Calculated properties

Task: estimate the DFT-PBEsol result for B20 MnSi (100) (P2_13, #198).
Answer: work function Φ 4.36 eV

Task: estimate the DFT-r2SCAN result for Fe3 Mn1 V4 (101) (P4/mmm, #123).
Answer: work function Φ 3.57 eV

Task: estimate the DFT-r2SCAN result for β-W-type Nb3In (100).
Answer: work function Φ 3.92 eV

Q: What does r2SCAN+rVV10 give for the (113) surface of ZrNbFe4Sn2 (P4/mmm)?
A: The work function Φ is 4.19 eV.

Q: What does DFT-r2SCAN give for Mn3 Ti1 V1 Zr1 (11-22) (P-3m1, #164)?
A: The work function Φ is 3.94 eV.

Task: estimate the DFT-r2SCAN result for Hf1 Si1 W1 (101) (Pnma, #62).
Answer: work function Φ 3.84 eV

Task: estimate the DFT-r2SCAN result for the (100) surface of CuZn (P213).
Answer: work function Φ 4.46 eV

Q: What does DFT-PBEsol give for orthorhombic CaNbO3 (100)?
A: The work function Φ is 3.08 eV.

Q: What does DFT-r2SCAN give for Al3 Co2 Mn2 (110) (I4/mmm, #139)?
A: The work function Φ is 4.69 eV.

Q: What does DFT-r2SCAN give for Hf3 N1 Ti1 (001) (C2/m, #12)?
A: The work function Φ is 4.01 eV.

Task: estimate the DFT-r2SCAN result for Co1 Fe2 Ir3 (511) (Cmmm, #65).
Answer: work function Φ 4.79 eV

Task: estimate the DFT-r2SCAN result for Al1 Fe1 (110) (P4/mmm, #123).
Answer: work function Φ 4.58 eV

Q: What does DFT-r2SCAN give for the (100) surface of W2MnB2 (P4/mbm)?
A: The work function Φ is 4.33 eV.

Task: estimate the DFT-r2SCAN result for the (11-21) surface of LaPd5 (P6/mmm).
Answer: work function Φ 4.31 eV

Q: What does DFT-r2SCAN give for L21 ScCo2Ge (210)?
A: The work function Φ is 3.80 eV.

Q: What does DFT-r2SCAN give for B2 CoAl (110) (Pm-3m, #221)?
A: The work function Φ is 4.99 eV.

Q: What does DFT-r2SCAN give for Tc1 W4 (310) (I4/m, #87)?
A: The work function Φ is 4.86 eV.

Q: What does DFT-PBEsol give for Ti2Cr2AlC3 MAX phase (10-12)?
A: The work function Φ is 4.14 eV.

Task: estimate the DFT-r2SCAN result for Cs2 Hg1 Pt1 (10-10) (P-3m1, #164).
Answer: work function Φ 1.55 eV

Task: estimate the DFT-r2SCAN result for Ba3 O15 Re1 Ta4 (110) (P4/mbm, #127).
Answer: work function Φ 1.88 eV

Q: What does DFT-r2SCAN give for Hf3 O1 (0001) (R-3c, #167)?
A: The work function Φ is 4.29 eV.

Task: estimate the DFT-r2SCAN result for Hf1 Mn2 Ti4 (11-23) (R-3m, #166).
Answer: work function Φ 3.69 eV

Q: What does DFT-r2SCAN give for the (110) surface of VMnC (P4/mmm)?
A: The work function Φ is 4.32 eV.

Task: estimate the DFT-r2SCAN result for the (0001) surface of Y2Mn3Si (R-3m).
Answer: work function Φ 2.77 eV

Q: What does DFT-r2SCAN give for H10 Y7 Zn2 (109) (I4/mmm, #139)?
A: The work function Φ is 3.14 eV.

Q: What does DFT-r2SCAN give for Al1 Ir1 Si1 (100) (Pnma, #62)?
A: The work function Φ is 4.71 eV.

Q: What does DFT-PBEsol give for Ca3 Mn8 Na1 Si8 (001) (P4/mmm, #123)?
A: The work function Φ is 2.49 eV.

Task: estimate the DFT-PBEsol result for the (110) surface of Rh2Si (Fm-3m).
Answer: work function Φ 4.90 eV

Q: What does DFT-r2SCAN give for the (210) surface of TaNb4Fe4Ge4 (I4/m)?
A: The work function Φ is 4.23 eV.

Task: estimate the DFT-r2SCAN result for ordered Sn0.5Ge0.5 (001) (Pmma, #51).
Answer: work function Φ 4.36 eV

Task: estimate the DFT-r2SCAN result for Ni13 Pt2 (1-10) (P-1, #2).
Answer: work function Φ 4.58 eV

Q: What does DFT-r2SCAN give for N2 Nb2 Zr1 (10-11) (P6_3/mmc, #194)?
A: The work function Φ is 3.65 eV.